DFT results

With PBEsol, we obtain for the (100) surface plane of monoclinic hafnium titanate (HfTiO₄) (C2/m, no. 12) (10.0 Å thick layer) a specific surface energy of 1.27 J/m^2. With MEAM (force field), we obtain for the (110) surface plane of B2 PdCu (Pm3̄m, no. 221) (6.3 Å thick layer) a specific surface energy of 1.52 J/m^2. Calculations on the (101) surface of CoPtSi4 (P4/mmm) (12.8 Å film) with LDA (remark: doubtful: it includes the strain energy of another functional's geometry) yield a specific surface energy of 1.33 J/m^2. Calculations on the (110) surface plane of α-caesium chloride (Pm3̄m, no. 221) (5.6 Å thick layer) with LDA yield a specific surface energy of 0.23 J/m^2. Calculations on the (010) surface plane of orthorhombic InAlN₂ (Pna2₁, no. 33) (13.3 Å thick layer) with PET-MAD-S 1.6 (machine-learned potential) yield a specific surface energy of 1.89 J/m^2. With r2SCAN+rVV10, we obtain for the (010) surface plane of orthorhombic PdAuSn₈ (C222, no. 21) (5.8 Å thick layer) a specific surface energy of 0.49 J/m^2. With PET-OMAD-S (machine-learned potential), we obtain for the (112̄0) surface plane of trigonal Ti₃AlN₄ (P3m1, no. 156) (6.4 Å thick layer) a specific surface energy of 1.86 J/m^2. With PBE, we obtain for the (100) surface plane of orthorhombic HgZn₂SeTe₂ (Imm2, no. 44) (6.4 Å thick layer) (remark: doubtful: it includes the strain energy of another functional's geometry) a specific surface energy of 0.26 J/m^2. With PBEsol, we obtain for the (100) surface plane of tetragonal Tl₂CdGeTe₄ (I4̄2m, no. 121) (8.3 Å thick layer) a specific surface energy of 0.20 J/m^2. Calculations on the (100) surface plane of orthorhombic W₂CoB₂ (Immm, no. 71) (9.5 Å thick layer) with PBE (remark: doubtful: it includes the strain energy of another functional's geometry) yield a specific surface energy of 3.89 J/m^2. With PET-MAD-S 1.6 (machine-learned potential), we obtain for the (100) surface plane of tetragonal gallium(III) antimonide (GaSb) (I4̄m2, no. 119) (10.9 Å thick layer) a specific surface energy of 0.35 J/m^2. With CHGNet 0.3.0 (machine-learned potential), we obtain for the (100) surface plane of tetragonal CuVOTe (P4/nmm, no. 129) (3.6 Å thick layer) a specific surface energy of 0.36 J/m^2. With SevenNet-l3i5 (machine-learned potential), we obtain for the (001) surface plane of orthorhombic ZrTa₂C₃ (Immm, no. 71) (9.6 Å thick layer) a specific surface energy of 2.94 J/m^2. With PET-OMAD-S (machine-learned potential), we obtain for the (110) surface of ScZrGa2 (Pmmm) (9.6 Å film) a specific surface energy of 1.38 J/m^2. Calculations on the (112̄0) surface plane of hexagonal MnVC₂ (P6̄m2, no. 187) (8.0 Å thick layer) with LDA (remark: doubtful: it includes the strain energy of another functional's geometry) yield a specific surface energy of 3.54 J/m^2. In the lab, Co (phase not stated) shows a mean surface energy of 2.282 J/m² (high temperature, printed temperature unit doubtful). With PBEsol, we obtain for the (0001) surface plane of dhcp cobalt metal (9.9 Å thick layer) a specific surface energy of 2.48 J/m^2.